Calculated properties

When a free-standing (110) film of 12 cation layers cut from zinc blende (F-43m) AlN (orientation given in the axes of a 4.4 × 4.4 × 4.4 Å cell, both faces clean) is calculated with r2SCAN+rVV10 (remark: not checked against measurements), the surface stress along the 3.08 Å cell edge (tensile positive) is -1.90 N/m, the diagonal component of the surface stress tensor perpendicular to the 3.08 Å lattice vector (tension taken as positive) is 0.09 N/m and the magnitude of the shear component of the surface stress along the 3.08 Å axis is 0.01 N/m.